| Compound | Symmetry | Functional | Magnetization M [μ_B/atom] |
|---|---|---|---|
| As1 Cu1 Li2 O4 | Pc, monoclinic | r2SCAN | 0.00 |
| Bi3 Na3 O8 | P2/m, monoclinic | r²SCAN+D3 | 0.00 |
| Ge1 H1 Ti2 | I4/mcm, tetragonal | r2SCAN | 0.00 |
| Te5 Tl2 | C2/m, monoclinic | r²SCAN+rVV10 | 0.00 |
| Li1 Mo1 Na1 O4 | Imma, orthorhombic | r2SCAN | 0.00 |
| Co1 Ni2 V1 | Cmcm, orthorhombic | r2SCAN | 0.00 |
| Os5 V4 W3 | P4/mmm, tetragonal | r2SCAN | 0.00 |
| Ni1 Pd2 Ti1 | P4/mmm, tetragonal | r2SCAN | 0.00 |